DFT results

bixbyite yttrium(III) oxide, iron-for-yttrium substitution, charge -2, spin 3/2, on the Y site with 6 O at a mean 2.28 Å, about C1 symmetry, nucleus: Y with 6 O at 2.25 to 2.36 Å, 3.2 Å from the atom with the most spin, mean of 2 alike / HSE06 (remark: hardly checked against measurements for such a metal; the isotropic part lacks core polarization) / isotropic ⁸⁹Y hyperfine coupling a: 5.73 MHz / axial ⁸⁹Y hyperfine coupling b (A∥ = a + 2b): 0.60 MHz